DFT results

r2SCAN+U predicts that CrSr2SbO6 [#12] has a D_calc of 6.03 g/cm^3 and an energy above the convex hull of competing phases of -49 meV atom⁻¹.

r2SCAN predicts that Bi2Si2O7 [#5] has a formation energy from the elements of -2.18 eV/atom.